{"formula": "orthorhombic MgSO4", "sg": "Cmcm", "case": "+5.4% shear deformation between [010] and [100]", "xc": "GGA-PBE", "calculated minimum direct band gap [eV]": 5.510}
{"formula": "tetragonal PtIn2 intermetallic", "sg": "I4/mcm", "xc": "GGA-PBE", "bulk modulus B [GPa]": 90}
{"formula": "Sc4AlN5", "sg": "R-3m", "xc": "GGA-PBEsol", "ρ [g/cm^3]": 4.345, "avg. NN distance r_NN [Å]": 2.186, "a [Å]": 3.109, "unit-cell edge length c [Å]": 37.90, "avg. NN distance at the Al site (6 neighbors) [Å]": 2.118}
{"formula": "trigonal Zn8S5Se3", "sg": "P3m1", "case": "+2% [1-100] uniaxial strain", "xc": "DFT-LDA", "calculated bandgap energy [eV]": 1.16}
{"formula": "orthorhombic cadmium mercury telluride (Cd2HgTe3)", "sg": "C222", "case": "biaxially strained by +2% in the (001) plane", "xc": "Stillinger-Weber (force field)", "atomic volume [Å^3/atom]": 34.5}
{"formula": "tetragonal AlGaTeO6", "sg": "P-421m", "xc": "HSE06@PBE", "calculated minimum direct band gap [eV]": 3.002}
{"formula": "rhombohedral NaCsO8I2", "sg": "R-3m", "xc": "GGA-PBEsol", "polycrystalline shear modulus in the Voigt-Reuss-Hill approximation [GPa]": 6.22, "Young's modulus (Voigt–Reuss–Hill average) [GPa]": 16.31, "stiffness matrix element C11 [GPa]": 26.91, "stiffness matrix element C12 [GPa]": 8.93, "stiffness matrix element C13 [GPa]": 6.12}
{"formula": "VOCl", "case": "ultrathin sheet", "xc": "GGA-PBEsol", "work function Φ [eV]": 5.20}